DFT results

formula, space group, case, method, remark, result
α-gallium nitride, -, defect pair of a fluorine interstitial defect and aluminum replacing gallium, HSE06, Al_Ga–F_i can rearrange into a lower defect, transition level ε(+/-) measured from the VBM 0.71 eV; transition level ε(+/-) measured down from the CBM 2.49 eV
orthorhombic Bi2CuKS4, #36, barium replacing potassium, HSE06, -, transition level ε(+/0) measured from the VBM 1.50 eV; transition level ε(+/0) measured down from the CBM 0.00 eV